Relaxed structures from a DFT study of Si on Hf's site near the interface of Hf0.5Zr0.5O2/SiO2 on Si(001)

They can include metastable forms and reference structures, such as a clean host or a free molecule. Learned potentials proposed many of the starting structures, and made any amorphous part.

A periodic cell (H8Hf33O260Si245Zr32, charge -1, net moment 1 μB), relaxed in HSE06:
578
Lattice="10.8885 10.8885 0 -10.8885 10.8885 0 1.0861 -0.355 38.0228" pbc="T T T"
O -2.561 8.109 0.22
O -8.029 13.609 0.161
O 2.866 13.613 0.179
O -2.562 18.993 0.238
Si -1.416 9.26 0.26
Si -6.851 14.732 0.288
Si 4.041 14.739 0.303
Si -1.417 20.143 0.286
Si 1.604 1.714 0.405
Si 2.015 7.046 0.378
Si -6.77 9.392 0.44
Si 4.116 9.384 0.436
Si 1.609 12.611 0.429
Si 2.022 17.938 0.368
Si -3.674 6.963 0.494
Si -3.676 17.846 0.511
Si -1.704 3.566 0.625
Si -3.376 12.671 0.573
Si 7.514 12.678 0.59
Si -1.705 14.452 0.622
Si 0.25 8.142 1.546
Si -8.054 10.94 1.631
Si 2.839 10.937 1.63
Si 0.255 19.022 1.554
Si 3.032 5.452 1.722
Si -5.244 8.183 1.749
Si -2.398 10.896 1.716
Si 8.487 10.896 1.729
Si -5.21 13.66 1.659
Si 5.679 13.664 1.673
Si 3.03 16.347 1.725
Si 0.11 2.747 1.85
Si -2.571 5.379 1.808
Si 5.641 8.182 1.755
Si -2.569 16.261 1.814
Si 0.107 13.643 1.859
Si -1.095 6.791 2.998
Si -9.355 9.527 3.004
Si 1.533 9.529 2.998
Si -3.848 9.565 3.048
Si -6.612 12.265 2.985
Si 4.276 12.262 2.988
Si -1.094 17.673 3.004
Si 1.563 4.148 3.067
Si -6.543 6.798 3.131
Si 4.344 6.793 3.13
Si 7.036 9.562 3.056
Si 1.56 15.043 3.071
Si -1.099 1.287 3.198
Si -3.959 4.104 3.167
Si -1.102 12.175 3.192
Si -3.962 14.986 3.162
Si -2.536 2.702 4.443
Si 0.216 5.482 4.44
Si -7.973 8.186 4.392
Si -2.479 8.161 4.372
Si 2.913 8.186 4.384
Si -5.254 10.91 4.385
Si 5.631 10.908 4.39
Si -7.957 13.624 4.382
Si -2.537 13.589 4.438
Si 2.927 13.624 4.379
Si 0.215 16.368 4.448
Si -2.48 19.044 4.375
Si -5.245 5.463 4.54
Si -10.629 10.828 4.5
Si 0.26 10.831 4.492
Si -5.243 16.348 4.538
Si -1.155 4.089 5.775
Si 4.254 4.079 5.807
Si -3.831 6.834 5.802
Si 1.569 6.843 5.778
Si -6.6 9.541 5.763
Si -1.148 9.497 5.792
Si 4.282 9.537 5.763
Si -3.904 12.247 5.781
Si 6.979 12.246 5.784
Si -9.281 12.255 5.789
Si 1.603 12.256 5.786
Si -1.158 14.973 5.776
Si 4.247 14.966 5.803
Si -3.831 17.716 5.806
Si 1.568 17.727 5.784
Si -1.153 20.378 5.799
Si 0.214 2.725 7.131
Si 2.912 5.475 7.134
Si -5.225 8.188 7.138
Si 5.657 8.184 7.137
Si -2.519 10.885 7.112
Si 8.358 10.877 7.116
Si -5.248 13.615 7.141
Si 0.21 13.609 7.134
Si 5.628 13.612 7.139
Si 2.906 16.353 7.139
Si -2.499 5.448 7.163
Si 0.208 8.16 7.161
Si -7.935 10.903 7.162
Si 2.945 10.901 7.158
Si -2.498 16.329 7.167
Si 0.203 19.037 7.168
Si -1.178 1.359 8.469
Si -3.9 4.081 8.489
Si 1.56 4.12 8.483
Si -6.597 6.806 8.487
Si -1.146 6.813 8.529
Si 4.293 6.809 8.497
Si -9.319 9.523 8.493
Si -3.853 9.546 8.495
Si 1.565 9.531 8.503
Si 7.018 9.538 8.505
Si -1.176 12.25 8.483
Si -6.572 12.267 8.524
Si 4.3 12.264 8.524
Si -3.89 14.967 8.506
Si 1.554 14.995 8.493
Si -1.151 17.686 8.542
Si 2.956 2.794 9.828
Si 0.164 10.871 9.839
Si 11.05 10.861 9.817
Si 8.335 13.596 9.841
Si 2.937 13.662 9.847
Si -5.25 5.442 9.86
Si 5.646 5.443 9.87
Si 0.206 5.451 9.874
Si -7.94 8.175 9.854
Si -2.519 8.18 9.879
Si 2.947 8.184 9.861
Si 8.351 8.162 9.883
Si -5.182 10.912 9.861
Si 5.679 10.91 9.866
Si -2.542 13.596 9.87
Si 0.201 16.317 9.891
Si 1.554 1.387 11.04
Si 1.542 12.27 11.101
Si -1.221 4.099 11.167
Si -3.902 6.813 11.207
Si 1.578 6.824 11.216
Si 6.981 6.802 11.244
Si -6.519 9.528 11.174
Si 4.344 9.538 11.205
Si -1.209 14.97 11.222
Si 1.578 17.699 11.211
Si 4.314 4.106 11.28
Si -1.187 9.543 11.275
Si 9.693 9.531 11.251
Si -3.867 12.246 11.299
Si 7.01 12.25 11.275
Si 4.304 14.987 11.269
Si -7.902 10.99 12.342
Si 0.154 2.667 12.383
Si 2.957 10.975 12.42
Si 0.154 13.541 12.479
Si -2.558 5.465 12.568
Si 2.955 5.521 12.605
Si -5.203 8.173 12.619
Si 0.219 8.177 12.583
Si 5.668 8.183 12.639
Si -2.561 16.335 12.614
Si 2.949 16.391 12.605
Si 0.202 19.048 12.558
Si 8.312 10.849 12.672
Si -2.566 10.852 12.714
Si -5.219 13.614 12.677
Si 5.67 13.623 12.659
Si -9.211 9.619 13.639
Si 1.505 4.036 13.67
Si 1.516 14.94 13.744
Si 1.659 9.605 13.767
Si -1.168 6.822 13.922
Si -6.636 12.196 13.922
Si 4.27 12.218 13.936
Si 9.759 12.239 13.867
Si -6.627 6.901 14.022
Si -1.132 12.208 13.981
Si 7.007 15.017 14.026
Si -1.164 17.708 13.952
Si 4.231 6.933 14.057
Si 6.999 9.489 14.145
Si -3.884 14.98 14.077
Si -3.899 9.473 14.15
Si 0.536 0.187 15.03
Si 2.576 2.513 15.043
Si 0.041 5.182 15.042
Si -7.639 8.749 15.122
Si 2.62 13.419 15.1
Si 0.014 16.061 15.107
Si -2.168 2.972 15.184
Si 3.284 8.806 15.246
Si -5.827 10.382 15.212
Si 5.104 10.421 15.228
Si 0.554 11.076 15.186
Si -5.033 5.769 15.334
Si 5.834 5.77 15.307
Si -2.193 13.818 15.306
Si -2.646 7.854 15.47
Si 8.226 7.861 15.476
O 1.525 1.373 15.582
O -1.048 4.087 15.644
O 1.558 12.289 15.596
O 7.048 6.771 15.718
O -1.077 14.963 15.707
O -3.824 6.772 15.774
H 0.841 5.804 16.117
H 0.783 16.693 16.198
O 3 3.411 16.329
O 0.177 21.01 16.314
O 8.183 13.103 16.524
O 3.039 14.194 16.46
O 2.387 19.438 16.528
O 0.332 10.285 16.601
H -5.566 10.795 16.62
H 5.394 10.847 16.627
O 5.117 5.449 16.727
O 2.54 8.746 16.734
O -2.693 13.06 16.674
O 5.139 16.286 16.744
O -1.959 8.131 16.941
O -2.063 18.987 16.992
Si 1.179 20.199 17.316
Si 1.314 9.425 17.587
Si 2.588 3.461 17.895
O 6.482 14.433 17.931
O -4.391 14.501 17.89
O -0.84 5.967 17.969
Si 7.888 13.637 18.027
Si 2.57 14.306 18.008
O 1.08 4.069 18.065
Si 5.333 4.704 18.136
O 1.069 14.959 18.094
O -0.908 16.845 18.069
O 0.293 19.148 18.144
Si -1.071 7.553 18.189
O 0.375 8.272 18.211
Si -3.026 13.669 18.153
Si 5.33 15.544 18.163
Si -1.152 18.435 18.229
O -9.041 10.35 18.321
O 2.645 1.947 18.406
O -1.646 3.539 18.475
O 3.837 4.243 18.592
Si -0.376 4.56 18.642
O -1.64 14.416 18.571
O 2.569 12.849 18.672
O 3.837 15.109 18.654
Si -0.376 15.445 18.713
O 1.942 10.324 18.773
O 7.553 12.424 19.009
Si -8.906 11.649 19.241
O -4.926 5.583 19.325
O 5.964 5.639 19.291
O -3.484 12.634 19.293
O -1.819 7.8 19.624
Si 1.997 11.702 19.645
O 0.528 1.329 19.743
O -1.835 18.77 19.681
O 6.693 10.142 20.008
O 0.468 12.146 20.007
O -4.315 10.282 20.137
O -0.165 4.801 20.214
Si 7.576 11.485 20.313
O -0.103 15.679 20.273
O 9.17 11.173 20.538
O -8.028 11.257 20.511
Si -3.467 11.604 20.54
O -1.892 11.283 20.736
Si -4.446 16.179 20.813
Si -4.498 5.256 20.861
Si -0.427 1.101 21.013
O 2.875 11.569 20.981
O -3.043 4.613 21.119
O -2.991 15.547 21.076
Si -1.597 8.054 21.223
Si -0.545 11.989 21.238
Hf 5.997 8.877 21.338
Si -1.683 19.001 21.287
Hf -4.862 8.847 21.365
O -5.521 15.134 21.425
O -4.512 6.736 21.532
O 6.424 6.775 21.482
O 5.282 15.136 21.502
O 3.052 3.015 21.595
O -0.412 9.015 21.558
O 3.246 5.723 21.719
O -6.748 8.381 21.735
O 7.098 12.156 21.683
O 3.297 16.793 21.733
O -0.56 19.999 21.729
O -0.813 2.461 21.866
Zr -1.148 4.562 21.851
Zr -1.114 15.445 21.9
O 4.182 8.226 21.974
O -2.945 8.594 22.006
O -3.986 12.19 21.98
Si 3.897 4.272 22.057
O -1.474 6.656 22.095
O 7.849 8.678 22.088
O -0.853 13.386 22.066
O -1.525 17.592 22.104
O 0.477 0.432 22.216
O 1.608 7.723 22.222
O 1.581 18.703 22.198
Hf -8.2 12.012 22.307
O 2.888 14.161 22.298
Si 3.907 15.399 22.285
Si 3.052 7.155 22.432
Si 3.08 18.251 22.396
O 0.135 11.222 22.484
O 5.392 10.346 22.612
O -5.128 10.154 22.812
Hf 3.208 12.02 22.907
O 0.402 4.864 23.241
Zr 0.751 9.283 23.174
O 0.436 15.757 23.249
Zr 0.729 20.191 23.197
O -8.284 10.104 23.309
Si -4.821 11.771 23.349
O -6.476 12.108 23.315
Zr 7.596 6.746 23.381
Zr -3.281 6.801 23.369
O 2.639 10.016 23.369
O 1.55 2.202 23.567
Hf 6.579 11.823 23.584
O 4.948 12.927 23.647
O 3.83 4.3 23.753
O -4.413 5.187 23.817
O 1.668 12.782 23.845
O -4.434 16.025 23.773
O 3.858 15.686 23.924
O -2.023 15.895 23.935
Hf -0.404 1.733 23.957
O -2.026 4.969 23.965
O 8.437 13.003 24.004
O 3.368 7.07 24.091
O 5.871 7.659 24.114
Hf -0.369 12.469 24.147
O 3.409 18.337 24.065
O -4.913 7.795 24.175
Zr 4.491 9.232 24.177
O -4.682 13.235 24.2
Zr -6.541 9.589 24.328
Hf 1.929 14.797 24.294
Hf 1.834 4.014 24.404
O -2.187 13.039 24.524
O 0.651 7.866 24.723
O 10.739 10.818 24.739
Zr -0.483 6.127 24.8
O -2.09 7.542 24.836
Zr -0.421 16.988 24.802
O -2.116 18.415 24.837
O 0.606 18.831 24.757
O 6.302 10.189 24.9
O -0.148 10.611 24.874
Zr -3.35 14.567 24.931
Hf 5.035 5.878 24.993
O -4.769 10.956 24.975
Zr 7.512 14.622 25.006
Hf 5.087 16.998 25.022
O 3.787 11.306 25.175
O 0.142 3.08 25.387
O -7.344 11.166 25.435
Zr -6.401 13.049 25.441
O 0.251 14.057 25.407
O 1.437 16.489 25.526
O 1.321 5.54 25.641
O 6.634 12.604 25.603
O 5.637 15.003 25.881
O 2.74 3.016 25.951
O 3.712 8.78 26.042
Zr 4.643 13.167 26.039
O 2.807 13.968 26.002
O -5.328 14.915 25.975
Hf 2.175 7.358 26.106
Hf 2.191 18.32 26.089
O -7.098 8.771 26.193
O -4.105 6.233 26.343
O 6.71 6.323 26.296
O 8.76 9.784 26.55
O 3.759 6.02 26.553
O -2.33 9.769 26.623
O 3.798 16.995 26.578
O -1.119 6.006 26.665
O -1.107 16.889 26.656
Hf -2.564 7.627 26.842
Hf 8.342 7.642 26.832
Hf 10.704 10.522 26.823
Zr 6.949 10.667 26.761
O -2.865 3.727 26.93
Hf -0.426 10.395 26.87
O 1.285 9.132 26.968
Zr 3.056 10.483 26.957
Zr -4.292 10.59 26.99
O 1.521 11.684 26.973
O -3.002 14.545 26.955
O 1.336 20.025 27.024
O 1.617 0.783 27.149
O -0.887 12.343 27.146
O -0.847 1.505 27.161
Hf 0.969 13.592 27.248
Hf 1.017 2.682 27.291
Zr -7.558 10.458 27.301
O -5.95 12.197 27.271
O 4.84 11.595 27.459
O -4.297 8.6 27.572
O 6.627 8.851 27.637
Zr -4.363 15.889 27.84
Zr 6.521 15.724 27.857
O 1.943 6.914 28.142
O -0.894 7.947 28.088
O 5.035 14.182 28.136
O -0.951 18.773 28.14
O 7.386 11.977 28.25
O 1.902 17.8 28.154
O -0.465 3.948 28.301
O -0.501 14.805 28.283
Hf -1.97 2.532 28.443
O 2.32 3.75 28.443
O -3.617 11.988 28.358
Hf -2.02 13.387 28.406
O 2.292 14.634 28.427
Zr 3.263 16.384 28.503
O 4.926 3.908 28.584
Zr 3.403 5.522 28.597
O -2.881 6.143 28.616
O -2.88 17.087 28.575
Hf -0.942 5.879 28.809
Hf -0.958 16.733 28.834
O 5.2 6.528 28.875
O -5.893 10.098 28.915
O 10.547 10.353 28.916
O 5.188 17.105 28.917
O 2.835 9.689 28.953
O -0.258 10.335 28.974
Zr 0.86 8.531 29.06
Zr -5.253 13.04 29.12
Zr 0.714 19.417 29.11
O -8.431 9.778 29.228
Hf -5.118 8.125 29.338
Zr 5.693 12.625 29.283
O 0.925 1.898 29.507
Hf 5.824 8.383 29.465
O 0.943 12.761 29.485
O 7.285 14.331 29.461
O -3.569 14.409 29.453
O 5.464 10.484 29.816
O -7.008 12.358 29.914
O 3.77 12.368 29.962
O 0.18 6.956 30.193
O 0.161 17.772 30.226
Hf 2.405 2.936 30.314
O -1.627 12.787 30.33
O 9.243 12.769 30.346
Hf 2.405 13.819 30.317
O -3.532 8.299 30.389
O 3.001 15.94 30.441
O 2.933 5.087 30.482
O 7.405 8.185 30.5
Hf -7.217 10.356 30.557
Hf 3.608 10.354 30.613
Zr -0.002 11.395 30.662
Zr 10.856 11.374 30.655
O -1.331 4.653 30.838
O -1.334 15.553 30.854
O 4.453 8.485 30.993
O -6.311 8.561 30.966
O 0.967 9.371 30.982
O 0.62 20.236 31.039
O -5.022 13.448 31.3
O 5.84 13.426 31.327
Zr -2.957 14.149 31.456
Zr 7.922 14.142 31.462
O -8.836 11.723 31.626
O 1.086 3.69 31.74
O 2.013 11.753 31.705
O 1.085 14.592 31.718
Si -3.172 8.467 31.948
Si -0.287 4.493 32.044
Si 7.718 8.409 32.061
Si -0.285 15.378 32.056
O 3.517 3.347 32.177
O -3.773 4.962 32.16
O -1.702 7.934 32.208
Hf 0.289 7.867 32.2
O 3.504 14.247 32.201
O -3.776 15.851 32.187
O 2.421 7.211 32.346
O -3.437 10.011 32.344
O 2.439 18.116 32.285
Hf 0.225 18.715 32.267
O 7.534 9.97 32.401
O -1.007 11.024 32.378
O 9.912 11.12 32.428
O -1.748 18.676 32.377
Zr 2.54 16.08 32.52
Zr 2.531 5.184 32.553
Si -6.012 13.49 32.589
Si 4.856 13.493 32.621
O 0.353 5.819 32.695
O -7.637 9.838 32.731
O -3.08 12.631 32.719
O 7.782 12.624 32.726
O 0.375 16.677 32.738
O -4.329 7.625 32.811
O 3.252 9.846 32.801
O 6.498 7.624 32.891
Hf -6.794 7.959 33.008
Hf 4.091 7.957 33.031
Si -2.485 11.167 32.996
Si 8.426 11.183 33.028
Si -8.073 11.368 33.036
O -6.55 11.99 32.955
O 4.31 12.012 33.024
O 4.788 16.873 33.026
O 4.76 5.951 33.055
Si 2.799 11.372 33.095
O -1.074 3.588 33.174
Si -4.455 5.983 33.166
Si 6.403 5.96 33.202
O -1.064 14.463 33.177
O -5.426 14.202 33.937
O 0.312 8.711 34.007
O 5.452 14.224 33.955
O 0.307 19.604 34.042
O 1.982 0.797 34.349
O 1.964 11.677 34.41
O 2.453 5.229 34.516
O 2.494 16.141 34.484
O -3.662 5.872 34.588
O -2.649 10.958 34.617
O 8.249 10.979 34.647
O -3.678 16.744 34.618
Si -0.869 3.436 34.821
Si -0.869 14.317 34.827
O 3.451 7.639 34.906
O 3.454 18.553 34.878
O 0.651 2.87 35.179
O 0.655 13.775 35.195
O -1.595 7.462 35.341
O 3.514 2.535 35.422
O -1.228 4.906 35.384
Si -0.107 8.147 35.443
O -2.052 13.373 35.354
O 3.507 13.441 35.449
O 8.828 13.399 35.362
O -1.243 15.781 35.391
O -1.591 18.335 35.38
Si 1.99 1.94 35.51
Si 2.477 6.487 35.526
Si 1.986 12.841 35.543
Si -5.754 13.689 35.46
Si 5.129 13.706 35.477
Si 2.497 17.386 35.51
Si -0.105 19.024 35.474
Si -2.37 6.062 35.56
Si -3.057 12.13 35.645
O -4.664 12.473 35.622
O 6.22 12.492 35.638
Si -2.38 16.939 35.581
Si 7.827 12.154 35.663
O 0.974 7.014 35.833
O 0.99 17.892 35.831
O -0.074 9.227 36.692
O -5.441 14.69 36.713
O 5.447 14.705 36.73
O -0.063 20.104 36.719
O 1.908 1.233 36.97
O 2.897 5.913 36.993
O 1.898 12.141 37.004
O 2.929 16.813 36.973
O -2.999 5.999 37.059
O -2.72 11.671 37.149
O -3.003 16.875 37.081
H 5.85 9.6 37.249
O 8.165 11.69 37.165
H -0.142 3.633 37.316
H -5.037 9.612 37.255
H -0.139 14.531 37.319
O -6.775 7.914 37.993
O 4.113 7.903 37.995
